Formula & Space group & Case & Functional & Total energy per atom referenced to zero strain [meV atom⁻¹] & Mean in-plane normal stress in the tension-positive convention [GPa] \\
\hline
GeC & #166 & (10-10) biaxial strain, ε = +1.5% & DFT (r2SCAN) & 7.025 & 6.048 \\